Computed values

According to transition-state theory on ωB97M-V//PBE0-D3(BJ), the gas-phase reaction ZnMe(nBu) → ZnHMe + C4H8 (C4H8: 1-butene) (remark: not checked against measurements) has a decadic logarithm of k∞ in s⁻¹ at a temperature of 200 °C of -7.7, a decadic logarithm of k∞ in s⁻¹ at a temperature of 300 °C of -4.1 and a decadic logarithm of k∞ in s⁻¹ at a temperature of 400 °C of -1.6.

According to transition-state theory on r²SCAN-D4//PBE0-D3(BJ), the gas-phase reaction Si(NHtBu)(NMe2)3 → Si(NH2)(NMe2)3 + Me2C=CH2 (remark: not checked against measurements) has a decadic logarithm of k∞ in s⁻¹ at a temperature of 200 °C of -18.0, a decadic logarithm of k∞ in s⁻¹ at a temperature of 300 °C of -12.5 and a decadic logarithm of k∞ in s⁻¹ at a temperature of 400 °C of -8.6.

According to transition-state theory on PBE0-D3(BJ), the gas-phase reaction Ge(OEt)4 → GeH(OEt)3 + MeCHO (remark: not checked against measurements) has a decadic logarithm of k∞ in s⁻¹ at a temperature of 200 °C of -14.3, a decadic logarithm of k∞ in s⁻¹ at a temperature of 300 °C of -9.5 and a decadic logarithm of k∞ in s⁻¹ at a temperature of 400 °C of -6.0.

According to transition-state theory on PBE0-D3(BJ), the gas-phase reaction AlCl2(NMe2) → AlHCl2 + MeN=CH2 (remark: not checked against measurements; the saddle lies below the separated products) has a decadic logarithm of k∞ in s⁻¹ at a temperature of 200 °C of -4.4, a decadic logarithm of k∞ in s⁻¹ at a temperature of 300 °C of -1.2 and a decadic logarithm of k∞ in s⁻¹ at a temperature of 400 °C of 1.0.

At the transition-state theory on r²SCAN-D4//PBE0-D3(BJ) level, the gas-phase reaction Hf(NEt2)(OMe)3 → HfH(OMe)3 + EtN=CHMe (remark: not checked against measurements; the saddle lies below the separated products) shows a decadic logarithm of k∞ in s⁻¹ at a temperature of 200 °C of -4.5, a decadic logarithm of k∞ in s⁻¹ at a temperature of 300 °C of -1.5 and a decadic logarithm of k∞ in s⁻¹ at a temperature of 400 °C of 0.7.

According to transition-state theory on PBE0-D3(BJ), the gas-phase reaction AlCl2(NiPr2) → AlCl2(NHiPr) + propene (remark: not checked against measurements) has a decadic logarithm of k∞ in s⁻¹ at a temperature of 200 °C of -17.8, a decadic logarithm of k∞ in s⁻¹ at a temperature of 300 °C of -12.3 and a decadic logarithm of k∞ in s⁻¹ at a temperature of 400 °C of -8.5.

According to transition-state theory on PBE0-D3(BJ), the gas-phase reaction Cu(OtBu) → Cu(OH) + Me2C=CH2 (remark: not checked against measurements) has a decadic logarithm of k∞ in s⁻¹ at a temperature of 200 °C of -10.1, a decadic logarithm of k∞ in s⁻¹ at a temperature of 300 °C of -6.0 and a decadic logarithm of k∞ in s⁻¹ at a temperature of 400 °C of -3.1.

According to transition-state theory on PBE0-D3(BJ), the gas-phase reaction Cu(NEt2) → Cu(NHEt) + C2H4 (remark: not checked against measurements) has a decadic logarithm of k∞ in s⁻¹ at a temperature of 200 °C of -10.3, a decadic logarithm of k∞ in s⁻¹ at a temperature of 300 °C of -6.1 and a decadic logarithm of k∞ in s⁻¹ at a temperature of 400 °C of -3.2.

At the transition-state theory on ωB97M-V//PBE0-D3(BJ) level, the gas-phase reaction VO(NMe2)3 → V(O)H(NMe2)2 + MeN=CH2 (remark: not checked against measurements) shows a decadic logarithm of k∞ in s⁻¹ at a temperature of 200 °C of -10.0, a decadic logarithm of k∞ in s⁻¹ at a temperature of 300 °C of -5.9 and a decadic logarithm of k∞ in s⁻¹ at a temperature of 400 °C of -3.0.

According to transition-state theory on ωB97M-V//PBE0-D3(BJ), the gas-phase reaction Nb(NEtMe)5 → NbH(NEtMe)4 + MeN=CHMe (remark: not checked against measurements) has a decadic logarithm of k∞ in s⁻¹ at a temperature of 200 °C of -2.2, a decadic logarithm of k∞ in s⁻¹ at a temperature of 300 °C of 0.5 and a decadic logarithm of k∞ in s⁻¹ at a temperature of 400 °C of 2.4.

According to transition-state theory on ωB97M-V//PBE0-D3(BJ), the gas-phase reaction BMe2(NHEt) → BHMe2 + HN=CHMe (remark: not checked against measurements) has a decadic logarithm of k∞ in s⁻¹ at a temperature of 200 °C of -13.0, a decadic logarithm of k∞ in s⁻¹ at a temperature of 300 °C of -8.5 and a decadic logarithm of k∞ in s⁻¹ at a temperature of 400 °C of -5.3.

At the transition-state theory on CCSD(T)//PBE0-D3(BJ) level, the gas-phase reaction AsEt3 → AsHEt2 + C2H4 (remark: not checked against measurements) shows a decadic logarithm of k∞ in s⁻¹ at a temperature of 200 °C of -16.2, a decadic logarithm of k∞ in s⁻¹ at a temperature of 300 °C of -10.9 and a decadic logarithm of k∞ in s⁻¹ at a temperature of 400 °C of -7.2.